the aqueous cleavage of the In-N bond of In(OH)F(H2O)-NHIn(OH)2(H2O) (a cluster model of InN) by HF2⁻, 3 further explicit waters, etchant at 1 mol/L, a path on which the metal first binds the new group
functional: r2SCAN-D4/SMD//B3LYP-D4
remark: this method missed its lab check; includes the metal's uptake of water; the metal may hold too few waters; forms with a further bridge, which can be much lower, were left out
G_rel of the reactant complex (RC) at 25 °C, with the infinitely separated reactants set to zero: -66.9 kJ/mol
TS1 Gibbs energy minus the sum of the isolated reactant Gibbs energies (In-F formation, In-O scission, T = 25 °C): -42.3 kJ/mol

In-Zn-O in the amorphous phase (In:Zn at. ratio 1:3), O atom (bonded to 3 In and 1 Zn; 2.78 Å from the defect) at interstitial H (charge -1; as a hydroxyl; nearest metals In at 2.4 Å, In at 2.5 Å, Zn at 2.6 Å, Zn at 2.8 Å and In at 3.0 Å)
functional: LAK on r2SCAN geometries
remark: such values missed their lab check; a learned potential made the glass; it may ionize in a larger cell; metals trap two of the electrons, and in HSE06 such forms are almost never as stable as charge +1
¹⁷O quadrupole coupling constant (C_Q): 4.08 MHz

Ni interstitial in a-GeSe, for q = -1, averaged over cells with only the lowest-energy site of each counted
functional: r2SCAN
remark: a learned potential made the glass
Ni Bader charge: 0.11 e
net magnetic moment (spin): 1 μB

elemental silicon, Sn-Co pair (Sn_Si–Co_i), charge +1, spin 1, about C2v symmetry, nucleus: Si with 4 Si at 2.36 to 2.39 Å and 1 Co at 2.70 Å, 2.7 Å from the atom with the most spin
functional: HSE06
remark: the isotropic part lacks core polarization
eigenvalue of A(²⁹Si) closest to zero: -4.43 MHz
²⁹Si hyperfine parameter A2 (principal values ordered by magnitude): -5.98 MHz
²⁹Si principal hyperfine coupling constant of largest magnitude: -6.73 MHz

HfO2 (Pca21), Mg on Hf's site next to Ti on Hf's site, in its lowest form at each charge
functional: r2SCAN
remark: not checked against measurements
minimum principal component of the elastic dipole tensor, charge state -2, Fermi level at the valence band maximum (positive for expansion): -4.5 eV
intermediate principal double-force moment of the defect (elastic dipole, positive = expansive), charge -2, Fermi level at the top of the valence band: -0.8 eV
highest principal component of the elastic dipole tensor, P_max (charge state -2, Fermi level at the valence band maximum, positive for expansion of the host): 0.5 eV

bilayer of GaSe-type GaInS2 (S-Ga-In-S from the bottom) on ZrS2 in AbC AbbA stacking, sites labeled bottom to top, uppercase for anions and lowercase for cations, strained to the same lattice parameter
functional: r2SCAN+rVV10
remark: not checked against measurements
calculated band gap: 1.1 eV

*MoO2I2 → *MoOI2 + *O on NH*-precovered Mo(321), 12.6 NH* nm⁻², supercell area of 1.11 nm²
functional: harmonic transition-state theory on r2SCAN+rVV10//rev-vdW-DF2
remark: the same calculation in rev-vdW-DF2 missed its lab check on clean surfaces' barriers; it may split as it lands; the barrier may be too high, as the path starts above the reactants' lowest state; the layer rearranges into a higher form than its reference, and a lower one may exist; may be too fast, as any rise to the separated fragments isn't counted
base-10 logarithm of the forward reaction rate constant in s⁻¹ at 200 °C: 0.5
base-10 logarithm of the forward reaction rate constant in s⁻¹ at 300 °C: 2.5
base-10 logarithm of the forward reaction rate constant in s⁻¹ at 400 °C: 3.9

non-crystalline In–Ga–Zn oxide with [In]:[Ga]:[Zn] = 1:3:6, Ga atom (bonded to 4 O; 3.15 Å from the defect) at an O vacancy with one H 3.7 Å away (charge -1; as H on metal; the missing O was bonded to 1 Ga and 3 Zn; the metals nearest to the vacant site are Ga at 1.3 Å, Ga at 1.7 Å, Zn at 2.3 Å, Zn at 3.3 Å and Zn at 3.4 Å)
functional: HSE06 on r2SCAN geometries
remark: such values missed their lab check; a learned potential made the glass; metals trap two of the electrons, and in HSE06 such forms are almost never as stable as charge +1
⁷¹Ga quadrupole coupling C_Q (eQV_zz/h): 16.3 MHz

4H-SiC (P63mc), As on Si's site next to Cl on C's site, 4H polytype, charge +1, spin 1/2, on the hexagonal site of C and the hexagonal site of Si, about Cs symmetry, nucleus: As with 3 C at 1.91 Å and 3 Si at 2.51 Å, part of the defect, 4.23 Å from the atom with the most spin
functional: r2SCAN on HSE06 geometries
arsenic-75 quadrupolar coupling constant CQ: -210 MHz
atomic spin population (Voronoi partitioning): 0.001 electrons

GaAs(110) slab, initially bare, with Br surface coverage of 4.4 atoms per square nanometre, 1.35 nm² supercell
functional: rev-vdW-DF2//r2SCAN+rVV10
remark: a rebuilt layer, which a real surface needn't reach; r2SCAN+rVV10 missed its lab check on level shifts
shift of the vacuum level from the unmodified surface, relative to the potential deep in the slab: 0.75 eV

a-HfO2 on a-SiO2, added O atom (bonded to 4 Hf at 2.13 to 2.39 Å; 1.7 Å into the amorphous HfO2 from the interface) at interstitial O (charge +2; 1.8 Å into the amorphous HfO2 from the interface) in a stack
functional: HSE06
remark: one small model of the interface; includes a wider rearrangement of the stack; atoms move off their sites
q_IAO(O) in the ground state: -0.85 e

monoclinic diarsenic tritelluride, Ti substitutional on As (Ti_As), 4i site, CN = 6 (Te), d_avg = 2.87 Å, optimal growth limit for incorporation, with μ_Ti − μ_Ti(elemental) = -2.48 eV and μ_As − μ_As(elemental) = 0 eV
functional: r2SCAN+rVV10 with HSE06 band edges
remark: not checked against measurements
E_form at the VBM (q = +1): -0.06 eV
E_form at the VBM (q = 0): 0.54 eV
midgap formation energy: 0.32 eV